{"formula": "orthorhombic InBPSb", "sg": "P222_1", "xc": "PET-MAD-S 1.6 (machine-learned potential)", "remark": "doubtful: it relaxed to a cell whose proportions differ from the given one's by over 8%", "formation enthalpy [eV/atom]": 0.19}
{"formula": "LaLu5IrSe2", "sg": "Amm2", "xc": "N12", "remark": "doubtful: it includes the strain energy of another functional's geometry", "formation enthalpy [eV/atom]": -0.77}
{"formula": "rhombohedral CsRuO3", "sg": "R-3m", "xc": "SCAN", "remark": "doubtful: it includes the strain energy of another functional's geometry", "formation enthalpy [eV/atom]": -1.38}
{"formula": "cubic Cr3Co", "sg": "Pm-3n", "xc": "HSE", "remark": "doubtful: it includes the strain energy of another functional's geometry", "formation enthalpy [eV/atom]": 0.96}
{"formula": "TiNi2Si6", "sg": "P-3m1", "xc": "GGA-PBEsol", "formation enthalpy [eV/atom]": -0.42}
{"formula": "monoclinic La5YAs6", "sg": "C2/m", "xc": "HSE", "remark": "doubtful: it includes the strain energy of another functional's geometry", "formation enthalpy [eV/atom]": -1.82}
{"formula": "rhombohedral MgTiO3", "sg": "R32", "case": "R32-type order, 12% pairs of dissimilar atoms", "lab value": "MgTiO3 (geikielite, rhombohedral, R-3): formation enthalpy = -3.2601 eV/atom (298 K)", "xc": "WC", "remark": "doubtful: it includes the strain energy of another functional's geometry", "formation enthalpy [eV/atom]": -2.96}
{"formula": "MnRuSi4", "sg": "P4/mmm", "xc": "RPA@PBEsol", "remark": "doubtful: it includes the strain energy of another functional's geometry", "formation enthalpy [eV/atom]": -0.30}
{"formula": "rhombohedral CsNbO3", "sg": "R3m", "xc": "r²SCAN", "formation enthalpy [eV/atom]": -2.56}
{"formula": "Au5Zn", "sg": "P-62m", "xc": "r²SCAN", "formation enthalpy [eV/atom]": -0.07}
{"formula": "Mg2La3Sn", "sg": "Cmmm", "xc": "GGA-PBEsol", "formation enthalpy [eV/atom]": -0.35}
{"formula": "trigonal LiSmAu2P2", "sg": "P-3m1", "xc": "PET-OMat-S (machine-learned potential)", "formation enthalpy [eV/atom]": -0.77}
{"formula": "orthorhombic Cr2TaNbC4", "sg": "Imma", "case": "Imma-type order, 46% pairs of dissimilar atoms", "xc": "HSE", "remark": "doubtful: it includes the strain energy of another functional's geometry", "formation enthalpy [eV/atom]": -0.24}
{"formula": "monoclinic Sc2TlInSe4", "sg": "P2/m", "xc": "SG4", "formation enthalpy [eV/atom]": -1.18}
{"formula": "tetragonal LaCoIn6", "sg": "P4/mmm", "xc": "PET-OMat-S (machine-learned potential)", "formation enthalpy [eV/atom]": -0.16}
{"formula": "tetragonal PbSiAs2", "sg": "I-42d", "xc": "optB88-vdW", "remark": "doubtful: it includes the strain energy of another functional's geometry", "formation enthalpy [eV/atom]": 0.05}